crystal & space group & system & theory & remark & result \\
\hline
orthorhombic KO(110) & Cmce & 7.2 Å film & SCAN+rVV10 & - & ionization energy 2.40 eV \\
hexagonal AlAuHf(10-10) & P-62m & 17.5 Å film & r2SCAN meta-GGA & - & mean distance to the nearest neighbour 2.665 Å; distance between the film's outermost nuclei 16.12 Å; shortest distance between two atoms 2.579 Å \\
tetragonal NbTaSi2P2 & P4mm & As substitutional on P (next to 4 Nb, 4 P and 1 Ta), 1 in 16 & r2SCAN meta-GGA & - & lattice constant a 3.431 Å; lattice constant c 7.744 Å; mean distance from the doped site to its 9 nearest neighbours 2.788 Å; change in volume per atom 0.420 % \\
monoclinic Ni8PtPd2CoB4 & Cm & - & r2SCAN meta-GGA & - & density 10.09 g/cm³; mean distance to the nearest neighbour 2.066 Å; lattice constant a 5.853 Å; lattice constant b 13.36 Å; lattice constant c 4.375 Å; β of the conventional cell 109.4 ° \\
rhombohedral Cu3Pt3Ti2 & R32 & Zn substitutional on Pt, 1 in 12 & HSE06 hybrid DFT & doubtful: it includes the strain energy of another functional's geometry & substitution energy 1.07 eV \\
monoclinic AlGa2In2N5 & C2 & - & PET-OMat-S (machine-learned potential) & - & bulk modulus 149 GPa \\
TiSn2S2TeSe3 & Cm & - & r²SCAN+D3(BJ) & - & calculated band gap 0.00 eV \\
hexagonal CoIrTa & P6_3/mmc & - & PET-OMat-S (machine-learned potential) & - & volume 14.1 Å³/atom \\
tetragonal GaPdNb(110) & I4mm & 12.3 Å film & optB86b-vdW & doubtful: it includes the strain energy of another functional's geometry & surface energy 1.97 J/m2 \\
trigonal RhLiS2 & P-3m1 & - & DFT (PBEsol) & - & bulk modulus 75 GPa \\
tetragonal MgSO4(110) & I4_1/amd & 9.3 Å film & HSE06 hybrid DFT & - & calculated band gap 7.12 eV \\
orthorhombic NiCo2W3Ti6 & Cmmm & - & EAM (force field) & - & volume 15.6 Å³/atom \\
rhombohedral InK2CsCl6 & R3 & neutral In self-interstitial, 40-atom cell & r2SCAN meta-GGA & - & calculated widest gap near the Fermi level 1.630 eV; calculated gap between filled and empty levels 0.685 eV \\
monoclinic VAlGa2Mg2S6Se2 & Cm & - & r2SCAN meta-GGA & doubtful & hole mass (harmonic mean over directions) 3.373 m_e \\
CaCu2Al & - & (11-20) film, about 10 Å thick, with Ga for the outermost Al & DFT (PBEsol) & - & mean distance to the nearest neighbour 2.549 Å; height between the outermost atoms 8.344 Å; distance from a replaced site to the nearest atom of the rest of the film 2.452 Å \\
orthorhombic SnZnCu2Se2Te2 & Fmm2 & Co substitutional on Cu, 1 in 8 & HSE06 hybrid DFT & - & net spin moment of the cell 2.015 μB; largest spin moment on one atom 1.939 μB \\
tetragonal ULaAs2 & P4/mmm & - & r2SCAN meta-GGA & - & density of states within about 0.4 eV of the Fermi level 0.825 states/eV per atom; spin polarisation near the Fermi level 78.25 % \\
tetragonal PdCuLaSb2 & P4/nmm & neutral Sb-site vacancy (4-fold site), 40-atom cell, from the pure elements & optB88-vdW & doubtful: it includes the strain energy of another functional's geometry & formation energy 0.07 eV \\
Ta4WMo & P4/mmm & (110) surface, 6.8 Å film & r2SCAN meta-GGA & - & density of states within about 0.2 eV of the Fermi level 1.045 states/eV per atom \\
monoclinic V2Mo2S5Se3 & Pm & - & PBEsol+DMFT & - & largest lasting moment of a d shell in the paramagnet 0.322 μB; largest instantaneous moment of a d shell 1.817 μB \\
monoclinic Sn2Cd2P3Sb & C2 & Si substitutional on P (site 2 of 2), 1 in 12 & DFT (PBEsol) & - & calculated gap between filled and empty levels 0.000 eV \\
tetragonal IrRu2Hf3 & P4/mmm & - & HSEsol & - & calculated band gap 0.00 eV \\
tetragonal Al4CuCo2Ru & P4/mmm & Ni substitutional on Co (site 1 of 2), 1 in 8 & HSE06 hybrid DFT & - & density of states within about 0.4 eV of the Fermi level 0.191 states/eV per atom \\
Ba3SrNb2O9 & P-3m1 & - & HSE06 hybrid DFT & - & lattice constant a 5.929 Å; lattice constant c 7.703 Å \\